niobium monosulfide [I41md, tetragonal] | HSE03 | density of states within about 0.2 eV of the Fermi level 0.499 states/eV per atom | mean Fermi velocity 4.915 10⁵ m/s
Mo3V5 [P4/mmm, tetragonal], using the Ta5Mo3 cell parameters | DFT-PBEsol | density of states within about 0.2 eV of the Fermi level 1.390 states/eV per atom
CoGaMn2 [P4mm, tetragonal] | DFT-r2SCAN | density of states within about 0.2 eV of the Fermi level 0.560 states/eV per atom | mean Fermi velocity 3.252 10⁵ m/s | spin polarisation near the Fermi level -23.78 %
AuSbSn2 [R3m, rhombohedral] | BEEF-vdW | density of states within about 0.2 eV of the Fermi level 0.510 states/eV per atom | mean Fermi velocity 8.238 10⁵ m/s